Crystal; Symmetry; System; Functional; Remark; Result
Ca35PdN12Te18; P1; -; DFT-r2SCAN; -; magnetic moment per atom 0.00 μ_B/atom
Zn3Ta2O8 (zinc tantalum oxide); #15; (111) surface plane; DFT-r2SCAN; -; surface energy 0.90 J/m²
Nb2AlB6 (niobium aluminum boride); #191; (30-32) surface plane; DFT-r2SCAN; -; work function 4.20 eV
MgAl2Si2 (magnesium aluminum silicide); #164; -; DFT-r2SCAN; -; "crystal density 2.34 g/cm^3; energy relative to the most stable decomposition products 35 meV atom⁻¹; total DOS at the Fermi energy 0.13 per eV per atom"
LaAg2Al2; P4/nmm; -; DFT-r2SCAN; -; K0 83 GPa
InSn3Te4; P4/mmm; -; r2SCAN+rVV10; -; K0 47 GPa
Fe6GaAl5; Cmmm; -; DFT-r2SCAN; -; V/N 12.8 Å3/atom
BaHfN2; P4/nmm; (001) surface; r2SCAN+rVV10; -; surface energy 0.73 J/m²
Zr3Ni3Sb4 (zirconium nickel antimonide); #220; -; HSE06+D3; -; "calculated minimum vertical gap between the valence and conduction bands 0.96 eV; crystal density 8.84 g/cm^3; energy relative to the most stable decomposition products -78 meV atom⁻¹"
Y3SbTe2; #139; -; r2SCAN+rVV10; -; "crystal density 6.11 g/cm^3; energy relative to the most stable decomposition products 9 meV atom⁻¹; cohesive energy 5.01 eV per atom; total DOS at the Fermi energy 0.43 per eV per atom"
Fe13Ge2 (iron germanide); #12; (010) surface plane; DFT-r2SCAN; -; surface energy 2.22 J/m²
Hf5ZrN5; C2/m; -; r2SCANh; -; V/N 12.7 Å3/atom
Sr2VN3 (strontium vanadium nitride); #15; (010) surface plane; DFT-r2SCAN; -; surface energy 0.72 J/m²
SrAg2Si2; I4/mmm; -; DFT-r2SCAN; -; magnetic moment per atom 0.00 μ_B/atom
ordered SiTe0.875Se0.125; #160; -; r2SCAN+rVV10; -; formation enthalpy 0.22 eV per atom
Nb3SiC; Cmcm; interstitial P; DFT-r2SCAN; -; M_tot(host cell + one P atom) − M_tot(host cell) 0.00 μ_B
arsenopyrite-type OsAsS; -; -; r2SCAN+rVV10; -; "crystal elongation from the Wulff construction 1.05; flatness of the equilibrium crystal habit 1.014; relative area of the most exposed facet family in the Wulff construction 20 %; surface energy weighted by Wulff facet area fractions 1.85 J/m²; formation energy ΔEf for a 5 nm crystallite -0.212 eV per atom; Wulff shape sphericity Ψ 0.93"
Ca5Pb2VBr16 (calcium lead vanadium bromide); #8; -; HSEsol; -; calculated band gap 3.61 eV
CNSOF5; #62; -; r2SCAN+rVV10; -; magnetic moment per atom 0.00 μ_B/atom
AsS2; #4; -; r2SCAN+rVV10; -; formation enthalpy -0.12 eV per atom
Nb3Te; Pm-3n; (110) surface; the study of adsorption in HSE06 (starting from r2SCAN's structures); -; Ead of O using HSE06 -2.166 eV
SrAu5; P6/mmm; (30-31) surface; DFT-r2SCAN; -; surface energy 0.86 J/m²
(112) intermetallic TmPtGa5 surface; #123; -; DFT-r2SCAN; on (112), next to Pt; "r2SCAN E_act for H2_ads dissociation 0.43 eV; r2SCAN dissociative adsorption energy of H2 (adjacent fragments) -0.23 eV; energy of the H2 dissociation transition state with the r2SCAN functional 0.17 eV"
Ru2B3 (ruthenium boride); #194; (10-12) surface plane; DFT-r2SCAN; -; work function 4.87 eV
Zn5Al2S8 (zinc aluminum sulfide); #119; Zn-site Fe; the study of a defect in DD-RSH-CAM (with r2SCAN's lattice and size correction); -; "DD-RSH-CAM donor transition level below the conduction band minimum 3.28 eV; distance of the deepest charge transition level from the closer band edge, calculated with DD-RSH-CAM 0.96 eV"
(110) intermetallic Fe8Co surface; #139; -; RPBE; on the Fe side of (110), next to Fe; "DFT-RPBE H2O dissociation barrier starting from the gas-phase molecule 0.52 eV; H2O dissociation TS energy (RPBE) 0.519 eV; RPBE energy of H2O fragments coadsorbed on neighboring sites -1.16 eV"
Nb4CrSi3 (niobium chromium silicide); #140; (111) surface plane; DFT-r2SCAN; -; surface energy 2.39 J/m²
Zn3Se2S; #9; -; DFT-HSE06; -; "calculated minimum vertical gap between the valence and conduction bands 2.59 eV; calculated electronic band gap Eg with SOC included 2.49 eV; crystal density 4.85 g/cm^3; energy relative to the most stable decomposition products 6 meV atom⁻¹"
Ba2CoZr3F20; P1; -; DFT-r2SCAN; -; "crystal density 4.24 g/cm^3; energy relative to the most stable decomposition products 61 meV atom⁻¹; cohesive energy 5.33 eV per atom"
Ti32BN40; #1; without spin polarization; DFT-r2SCAN; -; V/N 10.1 Å3/atom
Zn4MnS5 (zinc manganese sulfide); #156; -; r2SCAN+rVV10; -; "largest site-resolved magnetic moment 4.08 μ_B; saturation magnetic polarisation Js 0.00 T; ferromagnetic stabilization energy relative to the lowest competing magnetic order -146 meV per magnetic atom"
weberite CrNiNa2F7; -; -; r2SCAN+U; the magnetic order is undecided; "largest site-resolved magnetic moment 2.40 μ_B; saturation magnetic polarisation Js 0.09 T; ferromagnetic stabilization energy relative to the lowest competing magnetic order -5 meV per magnetic atom"